Calculated properties

We ran r2SCAN+rVV10 on the (1 1 0) surface plane of monoclinic UEuI6 (space group C2/c) (terminated by I over Eu) and found that its surface energy γ is 0.27 J m-2.
When the (1 1 0) surface plane of cubic AlRhFeTi (space group F-43m) (terminated by AlRhFeTi over AlRhFeTi) is calculated with r²SCAN, the surface energy γ is 2.75 J m-2.
We ran r2SCAN+rVV10 on the (1 1 1) surface plane of rocksalt neodymium monobismuthide (terminated by half a layer of Nd over Bi) and found that its surface energy γ is 1.39 J m-2.
When the (100) surface of SrCaGa2N2 (space group P4mm) (ending in half a plane of SrGaN over CaGaN) is calculated with r²SCAN, the surface energy γ is 0.80 J m-2.
When the (1 0 0) surface plane of α-distrontium divanadate (space group P-1) (terminated by 2 O over O) is calculated with r²SCAN, the surface energy γ is 0.51 J m-2.
We ran r²SCAN on the (1 0 1) surface plane of tetragonal Fe2LaP2 (space group I4/mmm) (terminated by P over Fe) and found that its surface energy γ is 1.25 J m-2.
We ran r2SCAN+rVV10 on the (1 0 0) surface plane of monoclinic Sr3Ge2As4 (space group P21/c) (terminated by Sr (out of SrGe) over half a layer of As, Ge, 2 Sr, Ge (out of SrGe) and As) and found that its surface energy γ is 1.02 J m-2.
We ran r²SCAN on the (1 1 -1) surface plane of monoclinic Nb3MnO6 (space group C2/m) (terminated by 2 O over O) and found that its surface energy γ is 0.82 J m-2.
We ran r²SCAN on the (1 0 0) surface plane of orthorhombic strontium metatantalate (space group Pnma) (terminated by 2 O over Sr) and found that its surface energy γ is 1.35 J m-2.
We ran r²SCAN on the (001) surface of Y2Cr2Si2C (space group C2/m) (ending in Si over Y) and found that its surface energy γ is 1.45 J m-2.
We ran r²SCAN on the (1 1 2) surface plane of D022 Ni3V (space group I4/mmm) (terminated by Ni3V over Ni3V) and found that its surface energy γ is 2.55 J m-2.
When the (1 0 5) surface plane of tetragonal In4AgMg5 (space group P4/mmm) (terminated by In4AgMg5 over In4AgMg5) is calculated with r²SCAN, the surface energy γ is 0.55 J m-2.
We ran r2SCAN+rVV10 on the (0 1 2) surface plane of monoclinic BiN2F3 (space group P21/m) (terminated by Bi over NF) and found that its surface energy γ is 0.21 J m-2.
When the (0001) surface plane of hexagonal quicksilver (space group P6/mmm) (terminated by half a layer of Hg over 2 Hg) is calculated with r²SCAN, the surface energy γ is 0.23 J m-2.
We ran r²SCAN on the (1 1 0) surface plane of pyrochlore LHO (terminated by half a layer of LaHf over 2 O) and found that its surface energy γ is 2.09 J m-2.
When the (1 1 2) surface plane of orthorhombic Rh3Ni3Hf2 (space group Pmmm) (terminated by Rh3Ni3Hf2 over Rh3Ni3Hf2) is calculated with r²SCAN, the surface energy γ is 2.31 J m-2.
We ran r²SCAN on the (1 1 1) surface plane of cubic IrCr3N (space group Pm-3m) (terminated by half a layer of N over Cr3Ir) and found that its surface energy γ is 2.41 J m-2.
We ran r2SCAN+rVV10 on the (10-1) surface of Ti2Te3 (space group P21/m) (ending in Te over Te and TiTe) and found that its surface energy γ is 0.30 J m-2.
When the (1 0 1) surface plane of melilite-type ZnCa2Si2O7 (terminated by O (out of 3 O) over Ca, 2 O (out of 3 O) and Si) is calculated with r²SCAN, the surface energy γ is 0.90 J m-2.
When the (1 0 0) surface plane of orthorhombic perovskite sodium nickel trifluoride (terminated by 2 F over Na) is calculated with r2SCAN+U, the surface energy γ is 0.81 J m-2.
We ran r²SCAN on the (1 0 -1) surface plane of monoclinic CrBaN3 (space group P21/m) (terminated by N over Ba) and found that its surface energy γ is 0.59 J m-2.
When the (1 0 0) surface plane of tetragonal disodium tetrachloropalladate (space group P4/ncc) (terminated by Cl over Na) is calculated with r²SCAN, the surface energy γ is 0.29 J m-2.
When the (10-14) surface plane of NASICON-type BaTi4P6O24 (terminated by Ti2O4 over O) is calculated with r²SCAN, the surface energy γ is 0.93 J m-2.
We ran r²SCAN on the (2 0 1) surface plane of cubic silicon diarsenide (terminated by As over As) and found that its surface energy γ is 0.58 J m-2.
We ran r²SCAN on the (10-10) surface plane of hexagonal Bi2Ti6As (space group P-62m) (terminated by Ti over Bi) and found that its surface energy γ is 1.20 J m-2.
When the (0001) surface plane of rhombohedral Ti2ZrC2 (space group R-3m) (terminated by Ti over C) is calculated with r²SCAN, the surface energy γ is 1.70 J m-2.
We ran r²SCAN on the (0 1 0) surface plane of monoclinic CuZr4Si4 (space group C2/m) (terminated by CuZr4Si4 over CuZr4Si4) and found that its surface energy γ is 2.42 J m-2.
When the (1 1 0) surface plane of orthorhombic AuLaSe2 (space group Pbcm) (terminated by 2 Se over LaSe) is calculated with r2SCAN+rVV10, the surface energy γ is 0.71 J m-2.
We ran r²SCAN on the (0 0 1) surface plane of tetragonal Al4FeY2Ge2 (space group I4/mmm) (terminated by Y over Ge) and found that its surface energy γ is 0.83 J m-2.
We ran r²SCAN on the (0 1 0) surface plane of orthorhombic Sr2Si5N8 (space group Pmn21) (terminated by Si over 2 N) and found that its surface energy γ is 2.31 J m-2.
When the (1 -1 3) surface plane of triclinic CrFeF5 (space group P-1) (terminated by F over FeCrF3) is calculated with r2SCAN+U, the surface energy γ is 0.65 J m-2.
We ran r²SCAN on the (0 0 1) surface plane of triclinic V8O15 (space group P-1) (terminated by O over V2O, O, O and O) and found that its surface energy γ is 1.10 J m-2.